Simulation summary

| crystal | symmetry | method | result |
|---|---|---|---|
| monoclinic RbThTcN4 | P21/m | DFT-r2SCAN | nearest neighbours (Tc–N) 1.76 Å; nearest neighbours (Th–N) 2.40 Å; nearest neighbours (Rb–N) 3.00 Å |
| monoclinic RhPt6Au | C2/m | DFT-r2SCAN | mean Bader charge (Rh) 0.33 e; mean Bader charge (Pt) -0.06 e; mean Bader charge (Au) 0.03 e |
| KNi2In9 | P6/mmm | DFT-r2SCAN | mean Bader basin volume (K) 23.2 Å³; mean Bader basin volume (Ni) 15.7 Å³; mean Bader basin volume (In) 25.8 Å³ |
| rhombohedral K2ZnGeF6 | R-3 | DFT-r2SCAN | volume 14.9 Å³/atom |